DFT results

| Formula | Case | Theory | Remark | Result |
|---|---|---|---|---|
| gas-phase reaction In(SH)3 → In(SH)2 + SH | - | a collision-limit estimate on PBE0-D3(BJ) | not checked against measurements | log10 of the upper limit to the high-pressure-limit rate constant (s⁻¹) at 200 °C -14.5; log10 of the upper limit to the high-pressure-limit rate constant (s⁻¹) at 300 °C -8.8; log10 of the upper limit to the high-pressure-limit rate constant (s⁻¹) at 400 °C -4.8 |
| AlN(0001) fully covered by NH₂ and NH₃ in a 3:1 ratio, one per top Al site | reaction N-H* + Hf(NMe2)4 → N-Hf(NMe2)3* + HNMe2 (Hf(NMe2)4 = tetrakis(dimethylamido)hafnium), supercell area 1.00 nm², p_gas = 10 Pa | transition-state theory on r²SCAN+rVV10 | this method missed its lab check on sticking probabilities; crowded by its periodic images; includes a surface proton's move; the polar slab has an unscreened field | log10 of the net rate per site in s⁻¹ at 150 °C, ignoring competing reactions -4.1; log10 of the net rate per site in s⁻¹ at 250 °C, ignoring competing reactions -4.2; log10 of the net rate per site in s⁻¹ at 350 °C, ignoring competing reactions -4.2; log10 of the net rate per site in s⁻¹ at 450 °C, ignoring competing reactions -4.1 |